DFT results

DD-PBE0 on HSE06 geometries run on 4H-SiC, defect pair of Al at the Si position and Be at the Si position, 4H polytype, charge 0, spin 1/2, on the hexagonal site of Si and the quasi-cubic site of Si, about Cs symmetry, nucleus: C with 3 Si at 1.86 to 1.87 Å and 1 Be at 2.10 Å, with the most spin, mean of 2 alike (remark: the ground state is unsure; may be spin-contaminated) finished: ¹³C Fermi contact term a = 39.0 MHz, anisotropic ¹³C HFC A_aniso (A∥ = A_iso + 2A_aniso) = 31.3 MHz, spin-up minus spin-down electron count in the atom's Voronoi cell = 0.333 electrons
HSE06 run on hexagonal BN, defect pair of C at the N position and Mg at the B position, at the measured lattice, charge +1, spin 1/2, about Cs symmetry, nucleus: C with 2 B at 1.49 Å and 1 Mg at 2.10 Å, part of the defect, 2.69 Å from the atom with the most spin finished: ¹³C Fermi contact term a = 27.0 MHz, anisotropic ¹³C HFC A_aniso (A∥ = A_iso + 2A_aniso) = -35.2 MHz, spin-up minus spin-down electron count in the atom's Voronoi cell = -0.104 electrons, s-orbital spin population in the atom's PAW sphere = 0.002 electrons, N_p↑ − N_p↓ in the atom's PAW sphere = -0.033 electrons
DD-PBE0 on HSE06 geometries run on C (Fd-3m), Tc on C's site, charge +1, spin 1, about Td symmetry, nucleus: C with 4 C at 1.54 Å, 3.57 Å from the atom with the most spin, mean of 6 alike finished: ¹³C Fermi contact term a = 0.12 MHz, anisotropic ¹³C HFC A_aniso (A∥ = A_iso + 2A_aniso) = 0.45 MHz, spin-up minus spin-down electron count in the atom's Voronoi cell = 0.000 electrons
DD-PBE0 on HSE06 geometries run on GaAs, defect pair of C at the As position and a Ga-on-As antisite, charge 0, spin 1/2, about Cs symmetry, nucleus: C with 4 Ga at 1.98 to 2.07 Å, part of the defect, 4.34 Å from the atom with the most spin (remark: probably depends on the cell's size) finished: ¹³C Fermi contact term a = -0.62 MHz, anisotropic ¹³C HFC A_aniso (A∥ = A_iso + 2A_aniso) = 0.19 MHz, spin-up minus spin-down electron count in the atom's Voronoi cell = 0.000 electrons
r2SCAN on HSE06 geometries run on HfZrO4 (Pc, #7), defect pair of C at the O position and Mg at the Hf position, polar orthorhombic phase, Hf and Zr in alternate (001) planes, charge -1, spin 1/2, on the O site with 2 Hf and 1 Zr at a mean 2.11 Å, about C1 symmetry, nucleus: C with 1 O at 1.40 Å, 1 Hf at 2.21 Å, 2 Zr at 2.31 to 2.54 Å and 1 Mg at 2.33 Å, part of the defect and with the most spin (remark: in a test radical the isotropic part was over 25% off the all-electron value) finished: ¹³C Fermi contact term a = 103 MHz, anisotropic ¹³C HFC A_aniso (A∥ = A_iso + 2A_aniso) = 60.9 MHz
DD-PBE0 on HSE06 geometries run on monoclinic ZrO2 (P21/c), C on O's site next to Ta on Zr's site, charge 0, spin 1/2, on the O site with 4 Zr at a mean 2.21 Å, about C1 symmetry, nucleus: C with 1 Ta at 2.04 Å and 3 Zr at 2.25 to 2.35 Å, part of the defect and with the most spin (remark: this charge is never the stable one) finished: ¹³C Fermi contact term a = 27.9 MHz, anisotropic ¹³C HFC A_aniso (A∥ = A_iso + 2A_aniso) = 57.0 MHz, spin-up minus spin-down electron count in the atom's Voronoi cell = 0.684 electrons
DD-PBE0 on HSE06 geometries run on alpha-quartz SiO2 (P3_221, #154), defect pair of C at the Si position and S at the O position, charge -1, spin 1/2, about C1 symmetry, nucleus: C with 3 O at 1.33 to 1.36 Å, part of the defect and with the most spin (remark: a lower, rearranged state exists) finished: ¹³C Fermi contact term a = 479 MHz, anisotropic ¹³C HFC A_aniso (A∥ = A_iso + 2A_aniso) = 71.9 MHz, spin-up minus spin-down electron count in the atom's Voronoi cell = 0.675 electrons
PBEsol on HSE06 geometries run on o-HfO2 (Pca2_1, #29), defect pair of C at the O position and Mg at the Hf position, charge +1, spin 1/2, on the O site with 3 Hf at a mean 2.10 Å, about C1 symmetry, nucleus: C with 2 O at 1.39 to 1.41 Å, 1 Mg at 2.22 Å and 1 Hf at 2.26 Å, part of the defect and with the most spin (remark: the electron may be partly the host's own) finished: ¹³C Fermi contact term a = 45.9 MHz, anisotropic ¹³C HFC A_aniso (A∥ = A_iso + 2A_aniso) = 53.6 MHz, spin-up minus spin-down electron count in the atom's Voronoi cell = 0.506 electrons
DD-PBE0 on HSE06 geometries run on β-Si3N4, defect pair of C at the Si position and Ge at the Si position, charge -1, spin 1/2, about C1 symmetry, nucleus: C with 3 N at 1.43 to 1.45 Å, part of the defect and with the most spin finished: ¹³C Fermi contact term a = 161 MHz, anisotropic ¹³C HFC A_aniso (A∥ = A_iso + 2A_aniso) = 75.4 MHz, spin-up minus spin-down electron count in the atom's Voronoi cell = 0.618 electrons